DFT results

DFT-r2SCAN gives ordered ZnTe0.875S0.125 [F-43m, #216] (remark: no self-trapped carrier was found) a hole self-trapping energy of 0.00 eV.
DFT-r2SCAN predicts that Sc2Pt3Si5 [Ibam] has a bulk modulus of 159 GPa.
DFT-r2SCAN predicts that Hf3NbFe8 [P3m1, #156] has a volume per atom of 14.3 Å³/atom.
DFT-r2SCAN gives LiInO2 [R-3m, #166] a bulk modulus of 106 GPa.